Computed values

Compound; Space group; System; Functional; Remark; Result; expt.
Sb2FeGaO6; No. 146; -; PBE; doubtful; me* 4.34 m_e; -
ZrGe2WO8; Cmm2; -; PBEsol; -; density of states N(E) averaged over approximately EF ± 0.4 eV 0.236 states/eV per atom; -
Co4NiSi10; No. 166; (10-10) in-plane biaxial strain of -1.5%; PET-OMat-S (machine-learned potential); -; "strain energy Es 5.233 meV/atom; direction-averaged in-plane stress σip (positive for tension) -4.344 GPa"; -
Mn3Ag2Cu5; No. 123; (001) in-plane biaxial strain of -0.8%; LDA; -; calculated Eg 0.00 eV; -
theta-Ni2Si; P63/mmc; -; LDA; -; ΔHf -0.55 eV/atom; Ni2Si (anti-PbCl2 type, low-temperature form, Pnma): formation enthalpy = -0.455 eV/atom (298 K)
hexagonal InGaO3; -; at 1.5 GPa; PBE; -; me* 0.19 m_e; -
ZrTiPd2Si4; No. 6; -; PBEsol; -; ΔHf -0.58 eV/atom; -
ScLi2; No. 139; constrained to the ScAg2 lattice; r2SCAN; -; "density of states N(E) averaged over approximately EF ± 0.2 eV 0.756 states/eV per atom; avg. Fermi velocity vF 3.227 10⁵ m/s"; -